Q: What does r2SCAN+rVV10 give for Hg2AlBr4 [P-1]?
A: The crystallographic density D_x is 5.82 g/cm3, the formation energy with respect to competing phases is 2 meV per atom and the E_coh is 2.46 eV per atom.

Q: What does DFT (r2SCAN) give for Ti3Ta2N6 [No. 12]?
A: The net magnetic moment μ is 0.0 μB/atom.

Q: What does r2SCAN+rVV10 give for NbVO3(OH) [No. 9]?
A: The crystallographic density D_x is 4.97 g/cm3, the formation energy with respect to competing phases is 53 meV per atom and the E_coh is 6.04 eV per atom.

Task: estimate the DFT (r2SCAN) result for Ir5Si3 [Cmcm].
Answer: calculated electronic band gap 0.0 eV

Q: What does PBE+U linear response, mean field give for nickel(II) oxide (NiO) [No. 225] (transition: Néel)?
A: The mean-field Néel temperature T_N from linear-response theory is 436 K.

Q: What does hybrid DFT (HSE06) give for La2Mg3Bi4 [No. 164]?
A: The calculated electronic band gap is 0.5 eV.

Task: estimate the hybrid DFT (HSE06) result for lithium thioantimonate (Li3SbS4) [No. 121].
Answer: formation enthalpy -0.9 eV per atom

Q: What does r2SCAN+U give for Li3NiOF3 [No. 123]?
A: The largest atomic magnetic moment is 1.67 μB, the magnetization is 0.00 T and the energy of the lowest non-ferromagnetic order relative to the ferromagnetic state is -88 meV per magnetic atom.